First-principles data

Within PBEsol, InGaPoSe₂ [Cc, No. 9] is found to have a volume of 31 Å³/atom. Y₁₀PN [P2/m, No. 10] ((001)-plane biaxial strain: +1%) was studied in HSE06, where its volume equals 30 Å³/atom. Within PBEsol, Hf3TiGe2 [Fmm2] is found to have a volume of 18 Å³/atom. ScPtPdIn [F-43m, No. 216] ((111)-plane biaxial strain: -3.6%) was studied in rev-vdW-DF2, where its volume equals 17 Å³/atom. Within HISS, GeSn₉ [R3m, No. 160] ((0001)-plane biaxial strain: -1.5%) is found to have a volume of 32 Å³/atom. Au₃SnBi₂ [I4/mmm, No. 139] was studied in r2SCAN+SOC, where its volume equals 25 Å³/atom. Within PBEsol, AuAlS₂ [P2/c, No. 13] (+2.25% [001] uniaxial strain) is found to have a volume of 19 Å³/atom. Within Stillinger-Weber (force field), Cd3Hg2S4Te [Imm2] (+1.5% biaxial strain in the (100) plane) is found to have a volume of 27 Å³/atom.